Computed values

We ran EAM (force field) on the MoW2Ta(010) surface (Cmm2, #35) (4.5 Å thin film) and found that its surface energy is 2.32 J/m2.

When the ordered Mg0.75Zn0.25O(11-20) surface (P3m1, #156) (6.4 Å thin film) is calculated with revPBE (remark: doubtful: it includes the strain energy of another functional's geometry), the surface energy is 1.29 J/m2.

We ran PBE on the ScBa2CAs(11-20) surface (P-6m2, #187) (4.2 Å thin film) and found that its surface energy is 0.33 J/m2.

We ran r2SCAN on the Al4CuPt(101) surface (P4/mmm, #123) (10.1 Å thin film) (remark: doubtful: it includes the strain energy of another functional's geometry) and found that its surface energy is 1.35 J/m2.

When the (110) facet of tetrataenite (NiFe) (5.2 Å thin film) is calculated with PBEsol, the surface energy is 2.79 J/m2.

We ran MACE-MPA-0 (machine-learned potential) on the NiCoHfSi2(010) surface (C2/m, #12) (5.5 Å thin film) and found that its surface energy is 2.22 J/m2.

We ran MACE-MPA-0 (machine-learned potential) on the SnCdP2(11-20) surface (R3m, #160) (6.2 Å thin film) and found that its surface energy is 0.46 J/m2.

When the CuNiCo(11-20) surface (P3m1, #156) (3.7 Å thin film) is calculated with r2SCAN (remark: doubtful: it includes the strain energy of another functional's geometry), the surface energy is 2.22 J/m2.

In the lab, Pd (fcc, Fm-3m) shows a mean surface energy of 2.1 J/m². We ran MEAM (force field) on the (001) surface of Pd (Fm-3m) (11.6 Å film) and found that its surface energy is 1.73 J/m2.

We ran PBEsol on the MoHfN2(11-20) surface (P-6m2, #187) (8.8 Å thin film) and found that its surface energy is 2.39 J/m2.

When the (11-20) surface of ScHgGaO4 (R3m) (6.7 Å film) is calculated with SevenNet-0 (machine-learned potential), the surface energy is 0.50 J/m2.

When the (100) surface of In2AsSb (Pmn21) (6.8 Å film) is calculated with PET-OMat-S (machine-learned potential), the surface energy is 0.40 J/m2.